Calculated properties

Crystal  Case  Method  Remark  Result
α-cristobalite SiO2(101) terminated by 4.9 non-geminal single silanol groups per nm²  reaction O-H* + SbBr3 → O-SbBr2* + HBr (first ligand exchange), A = 1.63 nm² per surface cell  RPBE//r²SCAN+rVV10  r2SCAN+rVV10 missed its lab check on barriers; a higher saddle may lie on the way  activation barrier (from the adsorbed state) 1.00 eV; transition-state energy (relative to the separated reactants) 1.11 eV; reverse barrier (from the adsorbed products) 0.45 eV; overall barrier (largest rise from any state to a later one, desorption included) 1.11 eV
amorphous Si3N4 surface terminated with 4.3 NH2 and 4.3 NH per nm²  etch step (*N)Si(OH)3 + H2O(g) → *NH + Si(OH)4(g) (H2O breaking the last Si-N back bond; once the site has reacted with 2 H2O), Si site with initial Si-O bond lengths of 1.62, 1.64 and 1.64 Å and Si-N of 1.75 Å, cleavage of the 1.75 Å bond, 1.16 nm² surface cell  HSE06-D3(BJ)//r²SCAN+rVV10 with a ωB97M-V cluster correction  r2SCAN+rVV10 missed its lab check on barriers; its edge-sharing tetrahedra may be unusually reactive; one patch of a glass that a learned potential made; one site of one small amorphous model; the surface is metastable, as it has a lower form  activation barrier (from the adsorbed state) 1.82 eV